Y$_{3}$Zn$_{4}$Zr (P4/mmm, No. 123), (001) face, Y termination above Zn and Zr by DFT-r2SCAN -> work function 3.20 eV
Al$_{3}$Hf$_{2}$Ir$_{2}$NiSc (Amm2, No. 38), (011) face, Al termination above HfNiAl, Al and Ir by DFT-r2SCAN -> work function 4.13 eV